Calculated properties

- non-crystalline Se59Ge25Sb16: r2SCAN+rVV10 (remark: a learned potential made the glass) harmonic specific heat at 100 K 0.211 kJ/(kg K), harmonic specific heat at 150 K 0.249 kJ/(kg K), harmonic specific heat at 200 K 0.267 kJ/(kg K), harmonic specific heat at 250 K 0.277 kJ/(kg K), harmonic specific heat at 300 K 0.282 kJ/(kg K), harmonic specific heat at 400 K 0.288 kJ/(kg K)
- non-crystalline Te66Ge17In12Ag5: r2SCAN+rVV10 (remark: a learned potential made the glass) harmonic specific heat at 500 K 0.214 kJ/(kg K), harmonic specific heat at 600 K 0.214 kJ/(kg K)